Computed values

When a neutral S vacancy (site 2 of 4) in MoSSe in P3m1 (36-atom cell, from the pure elements) is calculated with LDA (remark: doubtful: it includes the strain energy of another functional's geometry), the energy of formation is 3.61 eV.

We ran PBE on a neutral missing silicon atom in rutile-type SiO₂ (24-atom supercell, O-rich conditions) and found that its energy of formation is 5.61 eV.